{"compound": "Ni3Si (trinickel silicide)", "space_group": "Pm-3m", "system": "Nb dopant on a Si site", "method": "r2SCAN meta-GGA", "remark": "not checked against measurements", "solution energy (against bulk Nb and bulk Si) [eV]": 1.08}
{"compound": "additional ruthenium atom in the amorphous GeSe matrix", "system": "charge state q = 0, lowest-energy site per supercell, averaged over supercells", "method": "r2SCAN meta-GGA", "remark": "not checked against measurements; a learned potential made the glass", "solution energy (against bulk Ru) [eV]": -0.59, "solution energy (against a free Ru atom) [eV]": -6.87}
{"compound": "Σ19 (116)[1-10] symmetric tilt bicrystal of bcc W with O at the grain boundary", "system": "solute concentration per unit boundary area: 1.62 nm⁻²", "method": "RPBE", "remark": "the same calculation in r2SCAN missed its lab check", "segregation energy from its most stable site in bulk W (negative if bound) (most stable site) [eV]": -3.33}
{"compound": "ordered Hf0.5Zr0.5O2", "space_group": "Pc", "system": "O vacancy paired with a W dopant on a Hf site, polar orthorhombic phase, Hf and Zr in alternate (001) planes, charge +1, spin 1/2, on the O site with 2 Hf and 2 Zr at a mean 2.19 Å, about C1 symmetry, nucleus: Zr with 7 O at 2.02 to 2.27 Å, 3.44 Å from the atom with the most spin", "method": "PBEsol on HSE06 geometries", "remark": "hardly checked against measurements for such a metal; the isotropic part lacks core polarization", "axial ⁹¹Zr hyperfine coupling b (A∥ = a + 2b) [MHz]": -0.59}
{"compound": "amorphous In-Ga-Zn oxide (In:Ga:Zn = 2:1:3)", "system": "Ga atom (bonded to 4 O; 3.53 Å from the defect) at an O vacancy holding one H (charge +1; as H on metal; the missing O was bonded to 1 Ga and 3 Zn; nearest metals Zn at 1.8 Å, Zn at 2.0 Å, Zn at 2.3 Å, Ga at 2.9 Å and Zn at 3.4 Å)", "method": "r2SCAN meta-GGA", "remark": "not checked against measurements; a learned potential made the glass; without the cell's charged background, about 0.2 eV higher per unit of positive charge; with the core hole its sign may differ", "initial-state Ga 1s binding-energy shift (relative to its element's mean in the defect-free film) [eV]": -0.29, "initial-state Ga 1s binding-energy shift (relative to the same atom without the defect) [eV]": -0.09}
{"compound": "the reaction H2* → 2 H* on Rh(211) precovered with 2.2 acac per nm²", "system": "1.78 nm² cell, acac: acetylacetonate", "method": "harmonic transition-state theory on rev-vdW-DF2", "remark": "this method missed its lab check on clean surfaces' barriers", "log10 of the backward rate constant in s⁻¹ (300 °C, per site at unit coverages)": 7.7, "log10 of the reaction probability per collision from the gas (300 °C, if the layer doesn't block it)": -0.2}
{"compound": "4H-silicon carbide", "system": "F interstitial paired with a Sc dopant on a Si site, 4H polytype, charge +1, Cs symmetry, atom: the defect's F, with 1 C and 1 Sc as neighbours", "method": "r2SCAN meta-GGA", "on-site force constant (stiffest axis, with all other atoms held) [eV/Å²]": 42.3, "on-site force constant (middle axis, with all other atoms held) [eV/Å²]": 4.25, "on-site force constant (softest axis, with all other atoms held) [eV/Å²]": 1.82}
{"compound": "Ru2Al3", "space_group": "I4/mmm", "system": "isolated [100] wire in vacuum, 0.63 nm in diameter,, 7 atoms per unit cell, composition Al4Ru3, T = 300 K, transport along the wire axis", "method": "RPBE on rescaled r²SCAN geometries", "remark": "not checked against measurements; its moments gain little, and may vanish with more k-points", "ballistic conductance [G₀]": 3.53, "ballistic conductance per cross-sectional area [×10¹⁵ S/m²]": 0.866, "ratio to the bulk's ballistic conductance per area": 1.81, "ratio to the bulk's conductivity (at the same constant relaxation time)": 0.899, "share of the ballistic conductance in the majority spin channel [%]": 40}